* tetragonal BaTa2O6 (barium metatantalate) (space group P4/mmm), constrained to the SrTa2O6 lattice: HSE06 average nearest-neighbour interatomic distance 2.041 Å, mean Ba-site bond distance (CN = 12) 2.759 Å
* tetragonal ZrNbW2Ge2 (space group P4mm), constrained to the ZrNbV2Ge2 lattice: r2SCAN average nearest-neighbour interatomic distance 2.624 Å, mean W-site bond distance (CN = 8) 2.633 Å
* orthorhombic KLaSn2O6 (space group Imm2), constrained to the KLaTi2O6 lattice: HSE06 average nearest-neighbour interatomic distance 2.057 Å, mean Sn-site bond distance (CN = 6) 1.982 Å
* La3CoSn (space group Pm-3m), +1.6% biaxial strain in the (111) plane, other dimensions held: r2SCAN average nearest-neighbour interatomic distance 2.887 Å, shortest La nearest-neighbour distance 2.670 Å, distance from lanthanum to the furthest atom in its first coordination sphere 2.670 Å